First-principles data

In experiments on LiOH·H2O (C2/m), the formation enthalpy is -188.77 kcal/mol for LiOH(H2O) (single crystal, 298 K). r²SCAN+rVV10 predicts that LiOH·H2O (space group #12) has an E_f of -1.39 eV per atom.